Computed values

- hexagonal VSi2, (10-11) face: DFT-PBEsol γ_surf 2.36 J/m2
- Ta2HfMg3La4Ba2O18 [P21/c], temperature: 600: Boltzmann equation in r2SCAN average relative linewidth ⟨Γ/ω⟩ at 600 K from the r2SCAN phonon Boltzmann equation 8.32 %
- lutetium nickel silicide (LuNiSi) [Pnma]: DFT (r2SCAN) average volume per atom 15.9 Å3/atom
- Ti-Ta compound TiTa2 [P-3m1], (10-11) face: r2SCAN+rVV10 γ_surf 2.79 J/m2
- LiSbO2 [P21/c]: DFT (r2SCAN) optical dielectric constant calculated with r2SCAN 4.08
- titanium vanadium oxide (TiV2O4) [Pnma]: r2SCAN+U ρ 4.41 g cm⁻³, formation energy ΔEcp relative to the most competing phases 69 meV atom⁻¹
- Mg6Hf2N6ClF [Fm-3m]: a symmetry test for piezoelectricity largest squared coupling factor of the longitudinal thickness mode 0.0 %, maximum longitudinal piezoelectric strain coefficient 0.0 pC/N, absolute c-axis piezoelectric strain coefficient d33 0.0 pC/N, maximum longitudinal piezoelectric stress coefficient 0.00 C/m2, highest e31,f of a substrate-clamped film 0.00 C/m2, maximum piezoelectric voltage constant g33 0.0 mV m/N
- CoAlB2O6 [R-3]: DFT (r2SCAN) shear modulus 155 GPa, elastic modulus 381 GPa
- La3Sc2Ga3O12 [Ia-3d]: hybrid DFT (HSE06) computed minimum direct band gap 5.02 eV, computed Eg^SOC 4.99 eV
- Ti5Al2Ga2CaN10 [P3m1]: DFT (r2SCAN) average volume per atom 10.4 Å3/atom
- MgYO2F [R3m], temperature: 300: DFT (r2SCAN) largest principal value of the r2SCAN BTE lattice thermal conductivity tensor at 300 K 15.99 W/mK, Tr(κL)/3 of the isotopically pure material at 300 K (BTE, r2SCAN functional) 15.27 W/mK, 4-phonon to total scattering rate ratio for heat-carrying modes (phonon BTE, r2SCAN, 300 K) 5.0 %, MFP below which phonons contribute 50% of κ_lat at 300 K (r²SCAN, BTE) 47.2 nm, r2SCAN-BTE κl ∥ a at 300 K 15.99 W/mK, r2SCAN lattice thermal conductivity κL in the b direction at 300 K from the phonon Boltzmann equation 15.99 W/mK
- zirconium molybdenum nitride (ZrMo2N4) [Cc]: DFT (r2SCAN) average volume per atom 11.4 Å3/atom